Relaxed structures from a DFT study of these cases:
- bulk wurtzite Al0.67Sc0.33N; ordered alloy with zigzag chains of the rarer cation, stress-free
- bulk fcc Al; stress-free
- a shorted capacitor of wurtzite Al0.67Sc0.33N (0001) between Al(111) electrodes; 8 cation planes thick, ordered alloy with zigzag chains of the rarer cation, fcc Al strained to fit the film, abrupt single-domain model

They can include metastable forms, forms that only their symmetry keeps from distorting, and reference structures, such as a clean host or a free molecule. Many lattices were held, and may come from another functional. Learned potentials proposed many of the starting structures, and made any amorphous part.

A periodic stack of film and electrode (72 Al, 48 N and 16 Sc atoms), relaxed in r2SCAN+rVV10 with its third lattice vector free:
136
Lattice="5.6364 0 0 0 9.8101 0 -2.604 2.4656 32.3238" pbc="T T T"
Al 2.8 1.676 0.031
Al 5.62 3.212 0.039
Al 5.618 6.581 0.031
Al 2.802 8.117 0.039
N 2.866 1.777 1.893
N 0.049 3.112 1.899
N 0.048 6.682 1.893
N 2.868 8.017 1.899
N 2.631 4.896 1.957
N 5.449 9.801 1.957
Sc 4.701 4.897 2.362
Sc 1.882 9.802 2.362
Al 4.654 1.65 2.461
Al 1.839 3.238 2.462
Al 1.836 6.555 2.461
Al 4.657 8.143 2.462
N 4.588 1.757 4.345
N 1.771 3.129 4.346
N 1.769 6.662 4.345
N 4.589 8.034 4.346
N 4.803 4.896 4.534
N 1.985 9.801 4.533
Al 2.803 1.671 4.937
Al -0.015 3.215 4.935
Sc 2.726 4.896 4.894
Al -0.015 6.577 4.937
Al 2.803 8.12 4.935
Sc -0.092 9.801 4.894
N 2.883 1.771 6.824
N 0.065 3.113 6.822
N 0.065 6.676 6.824
N 2.883 8.018 6.822
N 2.653 4.895 7.041
N -0.165 9.8 7.041
Sc 4.745 4.895 7.348
Sc 1.927 9.8 7.348
Al 4.66 1.675 7.432
Al 1.841 3.21 7.432
Al 1.842 6.58 7.432
Al 4.659 8.115 7.431
N 4.584 1.772 9.309
N 1.764 3.112 9.308
N 1.765 6.678 9.309
N 4.583 8.017 9.308
N 4.817 4.894 9.514
N 1.999 9.799 9.514
Sc 2.723 4.894 9.829
Sc -0.095 9.799 9.83
Al 2.808 1.676 9.913
Al -0.009 3.209 9.916
Al -0.01 6.581 9.913
Al 2.809 8.114 9.916
N 2.888 1.779 11.786
N 0.072 3.104 11.79
N 0.07 6.684 11.786
N 2.89 8.009 11.79
N 2.645 4.893 12.011
N -0.173 9.798 12.011
Sc -0.882 4.895 12.285
Sc 1.936 9.8 12.285
Al -0.98 1.681 12.404
Al 1.84 3.201 12.409
Al 1.838 6.586 12.404
Al -0.978 8.106 12.409
N -1.061 1.792 14.284
N 1.762 3.092 14.293
N 1.757 6.697 14.284
N -1.057 7.997 14.293
N -0.791 4.897 14.428
N 2.027 9.802 14.428
Sc 2.748 4.899 14.71
Sc -0.07 9.804 14.71
Al 2.806 1.654 14.9
Al -0.017 3.228 14.888
Al -0.012 6.559 14.9
Al 2.801 8.133 14.888
N 2.868 1.755 16.81
N 0.041 3.128 16.785
N 2.637 4.9 16.815
N 0.05 6.66 16.81
N 2.859 8.033 16.786
N -0.182 9.805 16.815
Al -0.96 1.635 17.341
Al 1.846 3.259 17.312
Al 1.858 6.54 17.341
Al -0.972 8.164 17.312
Sc -0.97 4.889 17.393
Sc 1.848 9.794 17.392
Al 3.044 5.791 19.994
Al 0.226 10.696 19.994
Al -1.229 3.296 20.064
Al 1.638 3.322 20.056
Al 0.226 5.753 20.107
Al -1.18 8.227 20.056
Al 1.588 8.2 20.064
Al 3.044 10.659 20.106
Al 0.232 2.48 22.361
Al 3.047 2.494 22.444
Al -1.186 4.95 22.416
Al 1.656 4.94 22.378
Al 0.229 7.399 22.444
Al 3.05 7.385 22.361
Al -1.162 9.845 22.377
Al 1.632 9.855 22.415
Al 0.211 4.112 24.695
Al 3.03 9.017 24.695
Al 3.021 4.124 24.831
Al -1.218 6.556 24.792
Al 1.629 6.554 24.797
Al 0.204 9.029 24.832
Al -1.19 11.459 24.798
Al 1.6 11.461 24.792
Al -1.161 3.272 27.061
Al 1.577 3.327 27.082
Al 0.149 5.67 27.083
Al -1.24 8.231 27.084
Al 1.658 8.176 27.063
Al 2.967 10.575 27.083
Al 2.986 5.727 27.464
Al 0.166 10.632 27.461
Al 3.026 2.444 29.079
Al 0.209 7.346 29.081
Al 1.669 4.597 29.816
Al -1.061 5.12 29.811
Al -1.147 9.5 29.816
Al 1.758 10.026 29.81
Al -0.166 2.49 29.955
Al 2.654 7.396 29.956
N 1.935 4.314 31.696
N -0.893 5.509 31.688
N -0.883 9.219 31.696
N 1.925 10.414 31.688
N -0.518 2.452 31.908
N 2.3 7.357 31.908
Sc 2.947 2.456 32.043
Sc 0.129 7.361 32.043
